Calculated properties

Formula	Case	Theory	Remark	Number of electrons that the defect gives the bottom electrode's own atoms (Bader)	Number of electrons that the defect gives the top electrode's own atoms (Bader)
w-Al0.67Sc0.33N(0001) capacitor (Mo(110) electrodes, shorted, V = 0)	8 cation planes thick, ordered alloy with zigzag chains of the rarer cation, bcc Mo strained to fit the film, abrupt single-domain model, polarized from bottom to top, with one N vacancy in the layer of cation plane 7 from the bottom, one per 83 Å², neutral cell	r2SCAN+rVV10	not checked against measurements	0.10	0.07